Computed values

r2SCAN gives orthorhombic In3 Ni2 Sr3 (space group Cmcm, orthorhombic) an electronic DOS at the Fermi energy of 0.52 per eV per atom.